Calculated properties

| Compound | Space group | Case | Theory | Remark | Result |
|---|---|---|---|---|---|
| hexagonal Ru$_{2}$B$_{3}$ | P6$_{3}$/mmc | dilute zirconium substituting for ruthenium | r2SCAN meta-GGA | - | heat of solution at saturation 3.53 eV; change of volume 7.9 Å³ per solute atom |
| cubic ordered Zr$_{0.25}$Ti$_{0.75}$N | Pm-3m | isolated Rh impurity | r2SCAN meta-GGA | it replaces N | heat of solution at saturation 2.66 eV; change of volume 12.6 Å³ per solute atom |
| 3R-calcium disilicide | R-3m | isolated Cu impurity | r2SCAN meta-GGA | it replaces Si | heat of solution at saturation 1.99 eV; change of volume 4.4 Å³ per solute atom; strongest binding with a neighbouring vacancy 0.66 eV |
| Ni3Ti-type ZrPd$_{3}$ | - | isolated Mo impurity | r2SCAN meta-GGA | it replaces Zr | heat of solution at saturation 0.84 eV; change of volume -3.1 Å³ per solute atom; solute moment 1.7 μB |
| 4H-barium ruthenate | - | isolated Cu impurity | r2SCAN meta-GGA | it replaces Ru | heat of solution at saturation 0.34 eV; change of volume 1.4 Å³ per solute atom; solute moment 0.6 μB |
| CaPdSi | P21/c | dilute C solute on Si's site | r2SCAN meta-GGA | - | heat of solution at saturation 2.60 eV; change of volume -3.7 Å³ per solute atom |
| AlB2-type MgB2 | P6/mmm | dilute Mo solute | r2SCAN meta-GGA | it replaces Mg | heat of solution at saturation 0.13 eV; change of volume -4.0 Å³ per solute atom; solute moment 0.7 μB |
| cubic Mo$_{3}$Pd$_{2}$N | P4$_{1}$32 | dilute oxygen substituting for nitrogen | r2SCAN meta-GGA | - | heat of solution at saturation 0.98 eV; change of volume 0.8 Å³ per solute atom |
| hexagonal Cu$_{3}$Sn | P6$_{3}$/mmc | isolated La impurity | r2SCAN meta-GGA | it replaces Sn | heat of solution at saturation 2.61 eV; change of volume 17.4 Å³ per solute atom |
| hexagonal SrCo$_{2}$Al$_{9}$ | P6/mmm | isolated Cu impurity | r2SCAN meta-GGA | it replaces Co | heat of solution at saturation 0.29 eV; change of volume 3.9 Å³ per solute atom |
| hexagonal La$_{2}$Zn$_{6}$Ge$_{3}$ | P-62m | isolated Ir impurity | r2SCAN meta-GGA | it replaces Zn | heat of solution at saturation 0.43 eV; change of volume 2.2 Å³ per solute atom |
| famatinite Cu3SbS4 | I-42m | dilute Se solute | r2SCAN meta-GGA | it replaces S | heat of solution at saturation 0.20 eV; change of volume 6.0 Å³ per solute atom |